Calculated properties

| Formula | System | Method | Remark | Result |
|---|---|---|---|---|
| neutral Rh atom interacting with a neutral Te atom in vacuum | putative electronic ground state | scalar-relativistic r²SCAN | - | E_HOMO at R = 1.4 Å -4.95 eV; E_HOMO at R = 1.5 Å -4.76 eV; E_HOMO at R = 1.6 Å -4.72 eV; E_HOMO at R = 1.8 Å -4.82 eV; E_HOMO at R = 2 Å -5.16 eV; E_HOMO at R = 2.2 Å -5.14 eV |
| CCHCHCC(ads) → CHCHC(ads) + C2(ads) on RuAl(100) with Al termination | - | optB88-vdW//rev-vdW-DF2 | not checked against measurements | energy of reaction with all species adsorbed separately 0.49 eV |